Formula  Space group  System  Functional  Remark  Result
SnCl2⁻ formation through loss of neutral CO in DEA to gaseous SnCl2(CO)  -  -  r²SCAN-D4//ωB97X-D3(BJ)  not checked against measurements  thermodynamic threshold energy at 0 K -1.46 eV
W-substituted orthorhombic Pca2_1 Hf0.5Zr0.5O2 (W on 6.25% of cation sites) compensated by vacancies on 3.12% of cation sites  -  zero stress, single Zr15Hf14W2O64 SQS, homogeneous polarization switching via Pbcm, O ions crossing the cation planes  r²SCAN+rVV10  -  saddle-point volume per cation site 32.61 Å3; computed energy band gap (at the transition state) 2.77 eV
amorphous In-Ga-Zn oxide (In:Ga:Zn = 3:1:2)  -  O atom (neighbours Ga at 1.89 Å (which has 5 O), In at 2.14 Å (6 O), In at 2.21 Å (6 O), In at 2.37 Å (5 O)), defect-free, quenched sample 7  r²SCAN ΔSCF  not checked against measurements; a learned potential made the glass  O 1s core-level shift (CLS) from the mean O binding energy in the pristine film -0.22 eV
the reaction AlH3Br* → AlH3* + Br* on Al-terminated Al3Ti(110)  -  -  optB88-vdW//rev-vdW-DF2  this method puts whole depositions too far uphill  reaction energy at infinite separation of the adsorbed species 0.05 eV
gaseous GaH(AsH3)  -  name: (arsine)hydridogallium  ωB97M-V//ωB97X-D3(BJ)  -  proportion of Ga 4p character in the extra electron's orbital in the optimised anion structure 81 %; proportion of H 1s character in the extra electron's orbital in the optimised anion structure 9 %; proportion of As 4p character in the extra electron's orbital in the optimised anion structure 6 %; RMS orbital radius of the additional electron in the relaxed negative ion 2.6 angstrom
the gas-phase dissociation Mo(NtBu)2(OH)2 → Mo(NtBu)2(OH) + OH  -  -  B2GP-PLYP-D3(BJ)//ωB97X-D3(BJ)  not checked against measurements  bond dissociation energy D_0 4.57 eV
molybdenum (Mo)  No. 229  Pt solute substituting for Mo at the screw dislocation with Burgers vector 1/2⟨111⟩, b = 1/2⟨111⟩, line direction ⟨111⟩, defect spacing of 8.1 Å along the line  r²SCAN on PBEsol geometries  this method missed its lab check in other metals  binding energy to the dislocation (positive = attractive) 1.04 eV
Y-O bond breaking by H2O2(aq), without O-O scission, in Y2O3 modeled as an YCl2(H2O)-OY(OH)2(H2O) cluster  -  microsolvated by 3 additional H2O, etchant at 1 M, associative route (new group binds the metal first), not the lowest identified  LC-ωPBE-D3(BJ)/SMD//B3LYP-D4  this method missed its lab check; rough, as a constrained structure stands in for a saddle; the metal has fewer neighbors than in many solids, so may react far more easily than its film; the metal may hold too few waters; ωB97M-V's barriers on metals are below measured ones; forms with a further bridge, which can be much lower, were left out  free energy of activation ΔG_act (25 °C, max. rise from reactants or any prior minimum) 47.6 kJ mol⁻¹
the reaction CCCC* → 2 C2* on Al/Ni-terminated NiAl(110)  -  -  optB88-vdW//rev-vdW-DF2  not checked against measurements  reaction energy at infinite separation of the adsorbed species -0.71 eV
clean W(110)  -  SiH2I2 adsorbed on a full inhibitor layer of (dimethylamino)trimethylsilane (bound by SiMe3(NMe2) → SiC5H14N* + ½ H2; 2.0 per nm²), A = 1.48 nm² per cell  rev-vdW-DF2//r²SCAN+rVV10  not checked against measurements  non-dissociative adsorption energy (negative if bound) -0.39 eV
isolated Se⁰–Ag⁰ atom pair  -  for the lowest-energy unrestricted determinant found  scalar-relativistic r²SCAN  -  ⟨S^2⟩ at 0.7 Å separation 0.75; ⟨S^2⟩ at 0.8 Å separation 0.75; ⟨S^2⟩ at 0.9 Å separation 0.75; ⟨S^2⟩ at 1 Å separation 0.76; ⟨S^2⟩ at 1.1 Å separation 0.76; ⟨S^2⟩ at 1.2 Å separation 0.75
reaction ZrI4* + Si* → ZrI3* + SiI* on Si-terminated ZrSi2(021) (axes c < a < b)  -  -  RPBE//rev-vdW-DF2  -  Ea relative to separately adsorbed reactants 0.71 eV